Simulation summary

| Compound | System | Functional | Maximum restoring force on TiO [eV/Å] | Distance risen by the TiO when the restoring force peaks [Å] | Polar angle of the TiO flight direction upon escape from the surface [°] | in-plane translational energy of TiO on leaving the surface [eV] | ro-vibrational KE of TiO upon detachment from the surface [eV] | E<sub>kin</sub> of the slab at the instant the ejected TiO clears the surface [eV] |
|---|---|---|---|---|---|---|---|---|
| initially bare TiN(100) slab with O in place of N at 5.6 per nm² | recoil ejection of TiO from the surface, outward-normal kick to the whole TiO group incl. shared ligands, 3 Ti-N, 1 Ti-O and 4 O-Ti bonds to the surface, Ti 0.27 Å below the highest atom, 0.71 nm² cell, 0 K, one trajectory, 11.17 eV recoil | r²SCAN molecular dynamics | 4.51 | 1.56 | 30 | 0.25 | 0.78 | 0.67 |